DFT results

(2×1) Si0.5Ge0.5(100) with one chlorine atom chemisorbed on each atom of the surface dimers, etch step (*Ge)2SiCl2 + H(g) → (*Ge)SiHCl2 + *Ge• (H• breaking the Si-Ge back bond, from the Si side; once the site has reacted with 1 Cl2), cleaving the 2.43 Å bond of one Si at the site, initially bound to Cl (2.03, 2.09 Å) and Ge (2.37, 2.43 Å), 1.22 nm² slab cell | r2SCAN+rVV10 (remark: includes the strain of a crowded layer; one random arrangement of the alloy) | product Si-H bond length (new bond): 1.49 Å
Si(100)-(2×1) surface with every surface dimer terminated by one Br per atom, etch step (*Si)2(*SiBr)SiBr + H(g) → (*Si)(*SiBr)SiHBr + *Si• (H• breaking the Si-Si back bond), A = 1.18 nm² per surface cell | r2SCAN+rVV10 | Si-H distance of the newly formed bond in the product: 1.49 Å
α-cristobalite SiO2(101) with 4.9 single silanols per nm², reaction O-SiHCl2* + H2 → O-SiH2Cl* + HCl (co-reactant's ligand exchange; following O-H* + SiHCl3 → O-SiHCl2* + HCl; the grafted Si is bonded to one O of the surface), 1.63 nm² cell | r2SCAN+rVV10 | final-state Si–H bond length (new bond): 1.47 Å